MS-PBEl predicts that the (10-10) facet of Cu2Mg (P63/mmc) (12.8 Å slab) (remark: doubtful: it includes the strain energy of another functional's geometry) has a surface energy per unit area of 1.3 J m-2.
r2SCAN predicts that Mn(Ni) (site 2 of 5) in Ni12SbSn3 (P4/mmm) (dopant: Mn, 8.33%) has a D(E) averaged from about 0.4 eV below to about 0.4 eV above EF of 0.660 states/eV per atom, a spin polarization near the Fermi level of 0.58 %, a total spin moment ms of the cell of 3.042 Bohr magnetons and a max. atomic spin moment ms of 3.459 Bohr magnetons.